Crystal	Symmetry	Theory	Remark	net magnetization [μB per atom]
Au2ZrAl	Fm-3m	r²SCAN	-	0.00
In2(TeO3)3	Pnma	r²SCAN	-	0.00
Fe2VAl	Fm-3m	r2SCAN+rVV10	-	0.00
CoLa16O16Se3S8	Cm	r²SCAN	the magnetic order is undecided	0.00
SmCu2Ge2	I4/mmm	r²SCAN	4f moments left out	0.00
Pd2NiTe2	Ibam	r2SCAN+rVV10	-	0.00
SnHf3O8	I-42m	r²SCAN	-	0.00
rock-salt MgS	Fm-3m	HSE	-	0.00